- a Si vacancy with added 2 H near the interface of HfO2/SiO2 on Si0.75Ge0.25(001) strained to Si, 3.1 Å into the Si0.75Ge0.25 from interface 1, the upper (001) face of Si0.75Ge0.25 against SiO2: HISS (remark: one site in one model; a nearby site is lower; a lower state of another sort isn't counted; not checked against measurements) passivation reaction energy E_r (products minus reactants) using H2 molecules as the reference, with the Fermi level halfway between the Si0.75Ge0.25 band edges -2.12 eV
- O on N's site with added H near the interface of Si3N4 on the polar faces of GaN, depth 6.0 Å in the GaN, N-polar (000-1) face against Si3N4, interface 2: HSE06 (remark: one site in one model; not checked against measurements) passivation reaction energy E_r (products minus reactants) using H2 molecules as the reference, with the Fermi level halfway between the GaN band edges 0.48 eV
- Ga vacancy with added 2 H near the interface of Al2O3 on As-terminated In0.5Ga0.5As(001), 5.4 Å inside the In0.5Ga0.5As from interface 1, where its top As-terminated (001) surface meets Al2O3: HSE06 (remark: one site in one model; the defect moves or rebonds away from this site; not checked against measurements) passivation reaction energy E_r (products minus reactants) using H2 molecules as the reference, with the Fermi level halfway between the In0.5Ga0.5As band edges -0.49 eV
- P_Si + H near the SiO2/Si(001) interface (model 3), 7.7 Å from interface 1 on the Si side: r2SCAN (remark: one site in one model; the passivant doesn't stay bonded at the defect; not checked against measurements) passivation reaction energy referenced to molecular H2 (E_F at Si mid-gap, negative = exothermic) 1.10 eV
- O-vacancy–2H complex near the interface of a SiO2 overlayer on the polar GaN faces, 0.7 Å into amorphous SiO2 from interface 1 (Ga face, (0001), of GaN): HSE06 (remark: one site in one model; not checked against measurements) passivation reaction energy E_r (products minus reactants) using H2 molecules as the reference, with the Fermi level halfway between the GaN band edges -1.51 eV
- W on Ga's site with added H near the interface of amorphous SiO2 on amorphous InGaZnO4 (model 2), 6.8 Å into the amorphous InGaZnO4 from interface 1: HISS (remark: one site in one model; includes a wider rearrangement of the stack; an unsure charge correction; not checked against measurements) energy of reaction for passivation, atoms referenced to H2 molecules, Fermi energy at midgap of a-InGaZnO4 (negative = exothermic) -1.74 eV